Calculated properties

Compound  System  Method  Remark  Result
reaction Ir(MeCp)(chd)* → Ir(cyclo[C(CH2)CHCHCHCH])(chd)* + H* on Ir(211) precovered with 7.7 CO per nm²  1.82 nm² cell, chd: 1,3-cyclohexadiene  RPBE//rev-vdW-DF2  any barrier to entering the layer is left out  energy of the transition state relative to the gas-phase reactant 4.18 eV
HCHO* → HCO* + H* on Ru(0001) with 3.1 nm⁻² of preadsorbed N,N'-dimethylacetamidinate  1.59 nm² cell, Me-amd: N,N'-dimethylacetamidinate  rev-vdW-DF2  this method missed its lab check on clean surfaces' barriers; any barrier to entering the layer is left out  energy of the transition state relative to the gas-phase reactant -1.13 eV
dissociation of adsorbed MoOCl4 into adsorbed MoOCl3 and Cl on Si-precovered Mo(321) (5.4 Si atoms per nm²)  simulation cell of 1.11 nm² in the surface plane  RPBE//rev-vdW-DF2  further bonds break past the saddle  energy of the transition state relative to the gas-phase reactant -2.01 eV; energy of the transition state less that on the clean surface, both relative to the gas 2.59 eV